| formula | system | theory | remark | result |
|---|---|---|---|---|
| bare β-Si3N4(10-10) | surface Si atom (bonded to 3 N, and to S of the adsorbate; 0.3 Å above the adsorbate-free surface's top heavy atom) beside intact adsorbed EtSH, coverage 0.76 per nm² | PBEsol ΔSCF on r2SCAN+rVV10 geometries | its lab check passed, but had no case like this | Si 2p3/2 core-level binding energy (CLBE, from the surface's pre-adsorption vacuum level, aligned to one measured peak) 107.90 eV; Si 2p3/2 chemical shift referenced to the substrate's own Si 2p3/2 line 0.63 eV |
| Si(100)-(2×1), with one F on each dimer atom | surface Si atom (bonded to F and 2 Si, and to O of the adsorbate; 1.4 Å below the adsorbate-free surface's top heavy atom) beside reacted hexafluoroacetylacetone (enol) (inserted into a surface Si-Si bond), coverage 0.85 per nm² | HSE06 ΔSCF on r2SCAN+rVV10 geometries | its lab check passed, but had no case like this; other products may be lower | Si 2p3/2 core-level binding energy (CLBE, from the surface's pre-adsorption vacuum level, aligned to one measured peak) 107.79 eV; Si 2p3/2 chemical shift referenced to the substrate's own Si 2p3/2 line 2.07 eV |
| bare anatase TiO2(101) | Si atom (bonded to 3 Cl and Si; one of 2 alike) of intact adsorbed Si2Cl6, coverage 0.86 per nm² | HSE06 ΔSCF on r2SCAN+rVV10 geometries | its lab check passed, but had no case like this; at best metastable, as a reacted form is lower | Si 2p3/2 core-level binding energy (CLBE, from the surface's pre-adsorption vacuum level, aligned to one measured peak) 108.93 eV |
| clean Ge(100)-p(2×2) surface with asymmetric dimers | Si atom (bonded to 3 Cl and Si, and to Ge of the surface) of intact adsorbed Si2Cl6, at a coverage of 0.78/nm² | PBEsol ΔSCF on r2SCAN+rVV10 geometries | its lab check passed, but had no case like this; at best metastable, as a reacted form is lower | Si 2p3/2 core-level binding energy (CLBE, from the surface's pre-adsorption vacuum level, aligned to one measured peak) 106.31 eV |
| aminated monoclinic HfO2(001), with 3.8 bridging NH2 and 3.8 bridging OH per nm² | Si atom (bonded to 4 F, and to O of the surface) of intact adsorbed SiF4, coverage 0.95 per nm² | r2SCAN ΔSCF on r2SCAN+rVV10 geometries | its lab check passed, but had no case like this; the surface is metastable, as it has a lower form | Si 2p3/2 core-level binding energy (CLBE, from the surface's pre-adsorption vacuum level, aligned to one measured peak) 108.11 eV |
| bare C54-phase TiSi$_{2}$(001) | surface Si atom (bonded to 2 Si and 3 Ti, and to O of the adsorbate; 0.1 Å below the adsorbate-free surface's top heavy atom) beside reacted W(CO)6 (split into C6O5W (on Si and Ti) and O (on Si and Ti)), at a coverage of 0.64/nm² | r2SCAN ΔSCF on r2SCAN+rVV10 geometries | its lab check passed, but had no case like this; the thin slab distorts; the surface is metastable, as it has a lower form; other products may be lower | Si 2p3/2 binding energy (referenced to the Fermi level, calibrated to one measured line) 99.80 eV; Si 2p3/2 chemical shift referenced to the substrate's own Si 2p3/2 line 0.83 eV; initial-state contribution to the Si 2p3/2 core-level shift relative to the substrate peak 0.84 eV; final-state relaxation term in BE(Si 2p3/2) − BE(substrate Si 2p3/2) -0.01 eV |
| (0001) face of wurtzite-structure ZnO after hydroxylation, carrying 5.6 OH bridges per nm² | Si atom (bonded to 4 F, and to O of the surface) of intact adsorbed SiF4, at a coverage of 0.92/nm² | r2SCAN ΔSCF on r2SCAN+rVV10 geometries | its lab check passed, but had no case like this; the slab has an unscreened polarization field; the slab's own field lowers the top's lines by roughly 0.2 eV against the substrate's; a bond of the surface opens | Si 2p3/2 core-level binding energy (CLBE, from the surface's pre-adsorption vacuum level, aligned to one measured peak) 107.26 eV |
| bare Cu$_{2}$O (111) substrate | Si atom (bonded to 2 N and 2 C) of intact adsorbed SiMe2(NMe2)2, at a coverage of 0.81/nm² | PBEsol ΔSCF on r2SCAN+rVV10 geometries | its lab check passed, but had no case like this; another termination may be more stable; the surface is metastable, as it has a lower form | Si 2p3/2 core-level binding energy (CLBE, from the surface's pre-adsorption vacuum level, aligned to one measured peak) 106.56 eV |
| adsorbate-free CoSi$_{2}$(111) cut to expose an intact Si-Co-Si sandwich layer | surface Si atom (bonded to 3 Co and 2 Si, and to Cl and Nb of the adsorbate; level with the adsorbate-free surface's top heavy atom; one of 2 alike) beside reacted NbCl5 (split into Cl3Nb (on Co and Si) and 2 × Cl (on Si)), at a coverage of 0.91/nm² | r2SCAN ΔSCF on r2SCAN+rVV10 geometries | its lab check passed, but had no case like this; other products may be lower | Si 2p3/2 binding energy (referenced to the Fermi level, calibrated to one measured line) 99.62 eV; Si 2p3/2 chemical shift referenced to the substrate's own Si 2p3/2 line 0.23 eV; initial-state contribution to the Si 2p3/2 core-level shift relative to the substrate peak 0.18 eV; final-state relaxation term in BE(Si 2p3/2) − BE(substrate Si 2p3/2) 0.05 eV |
| low-cristobalite SiO$_{2}$(101) with surface fluorine at an areal density of 4.9 nm⁻² | surface Si atom (bonded to F and 3 O, and to N of the adsorbate; 1.2 Å below the adsorbate-free surface's top heavy atom) beside intact adsorbed Sn(NMe2)4, at a coverage of 0.61/nm² | r2SCAN ΔSCF on r2SCAN+rVV10 geometries | its lab check passed, but had no case like this | Si 2p3/2 core-level binding energy (CLBE, from the surface's pre-adsorption vacuum level, aligned to one measured peak) 109.40 eV; Si 2p3/2 chemical shift referenced to the substrate's own Si 2p3/2 line -0.38 eV; initial-state contribution to the Si 2p3/2 core-level shift relative to the substrate peak 0.02 eV; final-state relaxation term in BE(Si 2p3/2) − BE(substrate Si 2p3/2) -0.40 eV |
| bare Si0.5Ge0.5(100), with buckled dimers (p(2×2)) | surface Si atom (bonded to 2 Si and Ge, and to N of the adsorbate; 0.7 Å below the adsorbate-free surface's top heavy atom) beside intact adsorbed NH3, coverage 0.82 per nm² | r2SCAN ΔSCF on r2SCAN+rVV10 geometries | one random arrangement of the alloy | Si 2p3/2 core-level binding energy (CLBE, from the surface's pre-adsorption vacuum level, aligned to one measured peak) 104.90 eV; Si 2p3/2 chemical shift referenced to the substrate's own Si 2p3/2 line 0.69 eV; initial-state contribution to the Si 2p3/2 core-level shift relative to the substrate peak 0.48 eV; final-state relaxation term in BE(Si 2p3/2) − BE(substrate Si 2p3/2) 0.21 eV |
| bare Ir(111) | Si atom (in C8H20N2Si; bonded to 2 N, and to 2 Ir of the surface) of reacted SiH2(NHtBu)2 (split into C8H20N2Si (on Ir) and 2 × H (on Ir)), coverage 0.63 per nm² | PBEsol ΔSCF on r2SCAN+rVV10 geometries | its lab check passed, but had no case like this; other products may be lower | Si 2p3/2 binding energy (referenced to the Fermi level, calibrated to one measured line) 99.98 eV |
| bare TiN (100) substrate | Si atom (in SiH3; bonded to 3 H, and to N of the surface) of reacted SiH3Cl (split into SiH3 (on N and Ti) and Cl (on Ti)), at a coverage of 0.86/nm² | PBEsol ΔSCF on r2SCAN+rVV10 geometries | its lab check passed, but had no case like this; other products may be lower | Si 2p3/2 binding energy (referenced to the Fermi level, calibrated to one measured line) 101.50 eV |
| hydroxylated monoclinic ZrO$_{2}$ ($\bar{1}$11) facet with 4.5 μ-OH groups per nm² | Si atom (bonded to H and 3 Cl, and to 2 O of the surface) of intact adsorbed SiHCl3, at a coverage of 0.75/nm² | HSE06 ΔSCF on r2SCAN+rVV10 geometries | its lab check passed, but had no case like this; at best metastable, as a reacted form is lower; a bond of the surface opens | Si 2p3/2 core-level binding energy (CLBE, from the surface's pre-adsorption vacuum level, aligned to one measured peak) 106.95 eV |
| bare GaAs(110) | Si atom (in Cl5Si2; bonded to 2 Cl and Si, and to As of the surface) of reacted Si2Cl6 (split into Cl5Si2 (on As) and Cl (on Ga)), coverage 0.74 per nm² | HSE06 ΔSCF on r2SCAN+rVV10 geometries | its lab check passed, but had no case like this; other products may be lower | Si 2p3/2 core-level binding energy (CLBE, from the surface's pre-adsorption vacuum level, aligned to one measured peak) 107.11 eV |
| 4H-SiC (11$\bar{2}$0), clean | surface Si atom (bonded to 3 C, and to O of the adsorbate; 0.1 Å below the adsorbate-free surface's top heavy atom) beside intact adsorbed MeOH, at a coverage of 0.93/nm² | PBEsol ΔSCF on r2SCAN+rVV10 geometries | at best metastable, as a reacted form is lower | Si 2p3/2 core-level binding energy (CLBE, from the surface's pre-adsorption vacuum level, aligned to one measured peak) 105.74 eV; Si 2p3/2 chemical shift referenced to the substrate's own Si 2p3/2 line 0.17 eV |
| bare Cu(100) | Si atom (in SiH2; bonded to 2 H, and to 4 Cu of the surface) of reacted SiH2I2 (split into SiH2 (on Cu) and 2 × I (on Cu)), coverage 0.99 per nm² | PBEsol ΔSCF on r2SCAN+rVV10 geometries | its lab check passed, but had no case like this; other products may be lower | Si 2p3/2 binding energy (referenced to the Fermi level, calibrated to one measured line) 99.24 eV |
| hydroxylated rutile SnO$_{2}$(110) with 4.7 terminal and 4.7 bridging OH per nm² | Si atom (in Cl5Si2; bonded to 3 Cl and Si) of the adsorbed product of the step O-H* + Si2Cl6 → O-Si(SiCl3)Cl2* + HCl (SiCl3 = trichlorosilyl), at a coverage of 0.78/nm² | HSE06 ΔSCF on r2SCAN+rVV10 geometries | its lab check passed, but had no case like this; the product may have lower forms | Si 2p3/2 core-level binding energy (CLBE, from the surface's pre-adsorption vacuum level, aligned to one measured peak) 108.09 eV |
| bare NiSi(010), in the setting Pnma, whose b is the shortest axis | surface Si atom (bonded to 4 Ni and Si, and to C of the adsorbate; 0.1 Å above the adsorbate-free surface's top heavy atom; one of 2 alike) beside intact adsorbed CpH, coverage 0.89 per nm² | PBEsol ΔSCF on r2SCAN+rVV10 geometries | its lab check passed, but had no case like this; the thin slab distorts; the surface is metastable, as it has a lower form | Si 2p3/2 binding energy (referenced to the Fermi level, calibrated to one measured line) 99.46 eV; Si 2p3/2 chemical shift referenced to the substrate's own Si 2p3/2 line -0.30 eV |
| Ru(0001), with a quarter layer of O in hcp hollows (2×2) | Si atom (in C4H11NSi; bonded to H and N, and to O and Ru of the surface) of reacted SiH3(NEt2) (split into C4H11NSi (on O and Ru) and 2 × H (on Ru)), coverage 0.99 per nm² | r2SCAN ΔSCF on r2SCAN+rVV10 geometries | its lab check passed, but had no case like this; other products may be lower | Si 2p3/2 binding energy (referenced to the Fermi level, calibrated to one measured line) 100.17 eV |
| clean Mo(110) | Si atom (bonded to 3 O and C) of intact adsorbed Si(nPr)(OMe)3, at a coverage of 0.65/nm² | RPBE ΔSCF on r2SCAN+rVV10 geometries | its lab check passed, but had no case like this; at best metastable, as a reacted form is lower | Si 2p3/2 binding energy (referenced to the Fermi level, calibrated to one measured line) 103.14 eV |
| clean (0001)-oriented α-Al$_{2}$O$_{3}$ surface | Si atom (in C6H16NSi; bonded to 2 H and N, and to 2 O of the surface) of the adsorbed product of the step SiH3* → SiH2* + H* (earlier: SiH3(NiPr2) dissociates at its bond to NiPr2), at a coverage of 0.73/nm² | PBEsol ΔSCF on r2SCAN+rVV10 geometries | its lab check passed, but had no case like this; the product may have lower forms | Si 2p3/2 core-level binding energy (CLBE, from the surface's pre-adsorption vacuum level, aligned to one measured peak) 106.09 eV |
| amorphous Si2N2O with 1.7 NH2, 3.4 OH and 3.4 NH per nm² | surface Si atom (bonded to 2 O and N, and to O of the adsorbate; 1.8 Å below the adsorbate-free surface's top heavy atom) beside the adsorbed product of the step NH2* + H2O2 → OOH* + NH3, coverage 0.85 per nm² | PBEsol ΔSCF on r2SCAN+rVV10 geometries | its lab check passed, but had no case like this; one small patch, and a learned potential made the glass; the surface is metastable, as it has a lower form; the product may have lower forms | Si 2p3/2 core-level binding energy (CLBE, from the surface's pre-adsorption vacuum level, aligned to one measured peak) 107.02 eV; Si 2p3/2 chemical shift referenced to the substrate's own Si 2p3/2 line 0.56 eV |
| bare Ta(110) | Si atom (in C3H9Si; bonded to 3 C, and to 3 Ta of the surface) of the adsorbed product of the step SiHMe3 → SiMe3* + H*, coverage 0.81 per nm² | r2SCAN ΔSCF on r2SCAN+rVV10 geometries | its lab check passed, but had no case like this; the product may have lower forms | Si 2p3/2 binding energy (referenced to the Fermi level, calibrated to one measured line) 99.79 eV |